With HSE06, we obtain for substitutional nitrogen on the sulfur site (N(S)) in Cu2MgSiS4 [I-42m] (remark: further charges may be stable) a transition level above valence band (0/-1) of 0.65 eV and a transition level below conduction band (0/-1) of 2.32 eV.
Calculations on interstitial Se in CdZnSe2 [R3m] with r²SCAN+rVV10 with HSE06 band edges yield a transition level above valence band (+1/0) of 0.23 eV and a transition level below conduction band (+1/0) of 1.50 eV.
Calculations on substitutional terbium on the hafnium site (Tb(Hf)) in Hf3GeO8 [I-42m] (site 2a: 0 0 0) with HSE06 (remark: further charges may be stable; 4f levels left out) yield a transition level above valence band (+1/-1) of 0.47 eV and a transition level below conduction band (+1/-1) of 5.91 eV.
With r2SCAN, we obtain for an oxygen vacancy defect adjacent to substitutional aluminum on the silicon site (v(O)–Al(Si)) in alpha-quartz SiO2 a transition level above valence band (+1/-1) of 3.02 eV.
With r²SCAN with HSE06 band edges, we obtain for substitutional chlorine on the selenium site (Cl(Se)) in RhSbSe [P2_13] (remark: further charges may be stable) a transition level above valence band (+1/0) of 1.14 eV and a transition level below conduction band (+1/0) of 0.05 eV.
With r²SCAN with HSE06 band edges, we obtain for a hydrogen interstitial defect (H(i)) in Ag2GaBS4 [I-4] a transition level above valence band (+1/-1) of 1.37 eV and a transition level below conduction band (+1/-1) of 1.45 eV.
With r²SCAN with HSE06 band edges, we obtain for interstitial O in InGaO3 [R-3] a transition level above valence band (0/-2) of 3.21 eV and a transition level below conduction band (0/-2) of 0.21 eV.
With DD-RSH-CAM, we obtain for an oxygen vacancy defect (v(O)) in Ba2P2TeO9 [P-1] (lattice site 2i, frac. coords [0.47, 0.7, 0.81]) a transition level above valence band (+2/+1) of 3.91 eV, a transition level below conduction band (+2/+1) of 3.17 eV, a transition level above valence band (+1/0) of 4.40 eV and a transition level below conduction band (+1/0) of 2.69 eV.
With r²SCAN with HSE06 band edges, we obtain for a hydrogen interstitial defect (H(i)) in TeO2 [Fdd2] a transition level above valence band (+1/-1) of 3.02 eV and a transition level below conduction band (+1/-1) of 1.39 eV.
Calculations on substitutional fluorine on the oxygen site (F(O)) in C12H12Br2CdN2O2 [P-1] with HSE06 yield a transition level above valence band (+1/0) of 2.06 eV, a transition level below conduction band (+1/0) of 1.42 eV, a transition level above valence band (0/-1) of 2.10 eV and a transition level below conduction band (0/-1) of 1.37 eV.
Calculations on substitutional chlorine on the oxygen site (Cl(O)) in BaAu2O4 [I4_1/a] with r²SCAN with HSE06 band edges (remark: further charges may be stable) yield a transition level above valence band (+1/0) of 2.15 eV and a transition level below conduction band (+1/0) of 0.95 eV.
Calculations on substitutional barium on the cesium site (Ba(Cs)) in Cs2I4O11 [P2_1/c] (Wyckoff 4e, x = 0.12, y = 0.25, z = 0.06) with HSE06 yield a transition level above valence band (+1/-1) of 2.71 eV and a transition level below conduction band (+1/-1) of 1.62 eV.